DFT results

- CdZnSi2O6 [R3]: PBEsol bulk modulus B0 141 GPa
- trigonal GaBiO4 (gallium bismuth oxide) [P3_121, #152]: MACE-MPA-0 (machine-learned potential) bulk modulus B0 24 GPa
- tetragonal CoCu intermetallic [I4_1/amd, #141]: MACE-MPA-0 (machine-learned potential) bulk modulus B0 160 GPa
- cubic ZrZn3 intermetallic [Pm-3m, #221]: PET-OMat-S (machine-learned potential) bulk modulus B0 92 GPa